Calculated properties

HSE predicts that LiCoC$_{2}$O$_{6}$ (R-3, rhombohedral) has a theoretical band gap of 4.24 eV.
r²SCAN gives La2Cr2Si2N (C2/m) a net magnetic moment μ of 0.00 μ_B/atom.